Simulation summary

## Ni3Sn2Sb2(001) [C2/m], 5.2 Å slab
PBE results
mean distance to the nearest neighbour: 2.597 Å
distance between the film's outermost nuclei: 3.493 Å
shortest distance between two atoms: 2.584 Å

## W2MoSi6(100) [Fmmm], 9.1 Å slab
PBE results
mean distance to the nearest neighbour: 2.535 Å
distance between the film's outermost nuclei: 6.921 Å
shortest distance between two atoms: 2.511 Å

## RuRh(11-20) [P-6m2], 8.1 Å slab
PBEsol results
mean distance to the nearest neighbour: 2.563 Å
distance between the film's outermost nuclei: 6.593 Å
shortest distance between two atoms: 2.514 Å

## silver(II) oxide (AgO) [P21/c], (001) surface plane, 10.7 Å slab
r²SCAN results
mean distance to the nearest neighbour: 2.042 Å
distance between the film's outermost nuclei: 9.440 Å
shortest distance between two atoms: 2.004 Å

## platinum dibismuthide (PtBi2) [I4/mmm], (100) surface plane, 6.8 Å slab
PBEsol results
mean distance to the nearest neighbour: 2.777 Å
distance between the film's outermost nuclei: 5.044 Å
shortest distance between two atoms: 2.722 Å

## Ga3AsSb2(100) [I-4m2], 4.2 Å slab
PBEsol results
mean distance to the nearest neighbour: 2.513 Å
distance between the film's outermost nuclei: 3.333 Å
shortest distance between two atoms: 2.393 Å

## WMo [Cmme], (110) surface, 5.1 Å film
PBEsol results
mean distance to the nearest neighbour: 2.496 Å
distance between the film's outermost nuclei: 3.479 Å
shortest distance between two atoms: 2.479 Å

## TiSiC2(11-20) [P3m1], 9.7 Å slab
PBEsol results
mean distance to the nearest neighbour: 1.880 Å
distance between the film's outermost nuclei: 8.442 Å
shortest distance between two atoms: 1.792 Å

## RuOCl2 [Immm], sheet, 2 layers
PBE+D3(BJ) results
mean distance to the nearest neighbour: 2.113 Å
height between the outermost atoms: 8.933 Å
mean spacing of the layers: 5.700 Å

## ordered PdGe0.5Si0.5(100) [Pmn21], 3.4 Å slab
PBE results
mean distance to the nearest neighbour: 2.321 Å
distance between the film's outermost nuclei: 2.875 Å
shortest distance between two atoms: 2.308 Å

## ordered CdS0.25Se0.25Te0.5(010) [Cm], 4.4 Å slab
PBEsol results
mean distance to the nearest neighbour: 2.565 Å
distance between the film's outermost nuclei: 3.029 Å
shortest distance between two atoms: 2.455 Å

## bcc iron(111) [Im-3m], 9.8 Å slab
PBE results
mean distance to the nearest neighbour: 2.406 Å
distance between the film's outermost nuclei: 8.864 Å
shortest distance between two atoms: 2.379 Å

## titanium monoboride (TiB) [Pnma], (010) surface plane, 4.6 Å slab
PBEsol results
mean distance to the nearest neighbour: 2.012 Å
distance between the film's outermost nuclei: 3.132 Å
shortest distance between two atoms: 1.733 Å

## diplatinum silicide (Pt2Si) [P-62m], (10-10) surface plane, 22.5 Å slab
r²SCAN results
mean distance to the nearest neighbour: 2.401 Å
distance between the film's outermost nuclei: 20.89 Å
shortest distance between two atoms: 2.299 Å

## Na2CuInP2, (001) film, about 7 Å thick, with Li for the outermost Na
PBE results
mean distance to the nearest neighbour: 2.743 Å
height between the outermost atoms: 4.191 Å
distance from a replaced site to the nearest atom of the rest of the film: 2.943 Å

## ε-dititanium nitride(100) [P42/mnm], 5.0 Å slab
PBE results
mean distance to the nearest neighbour: 2.020 Å
distance between the film's outermost nuclei: 3.742 Å
shortest distance between two atoms: 1.976 Å

## GaBNSb(11-20) [P3m1], 5.2 Å slab
PBEsol results
mean distance to the nearest neighbour: 1.766 Å
distance between the film's outermost nuclei: 4.237 Å
shortest distance between two atoms: 1.390 Å

## Hf2PS2Cl [Pm], nanosheet, number of layers: 1
PBE+D3(BJ) results
mean distance to the nearest neighbour: 2.534 Å
height between the outermost atoms: 3.004 Å
lattice constant a: 3.649 Å
lattice constant b: 6.337 Å

## Fe2GeS2Se(010) [Pc], 5.6 Å slab
PBEsol results
remark: doubtful
mean distance to the nearest neighbour: 2.178 Å
distance between the film's outermost nuclei: 4.764 Å
shortest distance between two atoms: 2.101 Å

## B2 LaZn(110), 8.0 Å slab
PBE results
mean distance to the nearest neighbour: 3.175 Å
distance between the film's outermost nuclei: 5.147 Å
shortest distance between two atoms: 3.161 Å

## ordered Zr0.2Ti0.8N(001) [Immm], 7.6 Å slab
PBEsol results
mean distance to the nearest neighbour: 2.013 Å
distance between the film's outermost nuclei: 6.016 Å
shortest distance between two atoms: 1.963 Å

## ordered BiSbS1.5Te1.5 [Cm], nanosheet, number of layers: 1
PBE+D3(BJ) results
mean distance to the nearest neighbour: 2.818 Å
height between the outermost atoms: 7.271 Å
lattice constant a: 4.122 Å
lattice constant b: 7.132 Å

## TiNbC2(11-20) [R-3m], 6.2 Å slab
PBEsol results
mean distance to the nearest neighbour: 2.074 Å
distance between the film's outermost nuclei: 4.593 Å
shortest distance between two atoms: 2.036 Å

## SnPtS3Se [Pm], nanosheet, 2-layer
PBE+D3(BJ) results
mean distance to the nearest neighbour: 2.446 Å
height between the outermost atoms: 8.223 Å
mean spacing of the layers: 5.406 Å